DFT results

Task: estimate the B3LYP-D4/C-PCM result for intermediate 2 of the Ga(OH)₂(H₂O)-AsH₂ + HF₂⁻ reaction in water (Ga–As scission, cluster model of GaAs) (3 further explicit waters, etchant at 1 mol/L, a path on which the metal first binds the new group; at this point: with the bond whole and a new group other than water on the metal).
Answer: Ga-As distance (bond to the leaving group) 2.848 Å and angle between the new bond and the bond to the leaving group 178 degrees